Simulation summary

| crystal | symmetry | theory | volume [Å³/atom] |
|---|---|---|---|
| trigonal SrZrI2 | No. 164 | SevenNet-l3i5 (machine-learned potential) | 30.0 |